r²SCAN+rVV10 predicts that B2O2S [R32] has a formation energy per atom of -1.79 eV/atom. r²SCAN+rVV10 gives PCl$_5$ [P4/nmm, tetragonal] a formation energy per atom of -0.79 eV/atom. Experimentally, PCl5 (P4/n) has a formation enthalpy of -443.5 kJ/mol (298 K). r²SCAN+rVV10 gives RuBi3 [Pnma] a formation energy per atom of 0.05 eV/atom. r2SCAN meta-GGA predicts that CaIrO$_3$F [Pnn2, orthorhombic] has a formation energy per atom of -2.07 eV/atom. r²SCAN+U gives MnO$_2$ [I4$_1$/amd, tetragonal] a formation energy per atom of -1.74 eV/atom. In the lab, MnO2 (pyrolusite, P42/mnm) shows a formation enthalpy of -124.2 kcal/mol (298 K). r2SCAN meta-GGA predicts that GaAsSe [Pnma, orthorhombic] has a formation energy per atom of -0.48 eV/atom. r²SCAN+rVV10 predicts that GeSe$_2$ [Pmc2$_1$, orthorhombic] has a formation energy per atom of -0.26 eV/atom. Experimentally, GeSe2 (phase not stated) has a formation enthalpy of -93.2 kJ/mol, or -0.32198 eV/atom (298.15 K). r2SCAN meta-GGA predicts that Zn$_3$(PO$_4$)$_2$ [Aea2, orthorhombic] has a formation energy per atom of -2.10 eV/atom. In the lab, Zn3(PO4)2 (phase not stated) shows a formation enthalpy of -2892 kJ/mol (298 K). r²SCAN+rVV10 gives AuSiNS [Pbca, orthorhombic] a formation energy per atom of -0.52 eV/atom. r2SCAN meta-GGA predicts that MoNiIrSi$_2$ [Pm, monoclinic] has a formation energy per atom of -0.54 eV/atom. r2SCAN meta-GGA gives Ru3Ge2 [P21/m] a formation energy per atom of -0.15 eV/atom. r2SCAN meta-GGA gives ZrTa$_2$C$_2$ [Cm, monoclinic] a formation energy per atom of -0.79 eV/atom.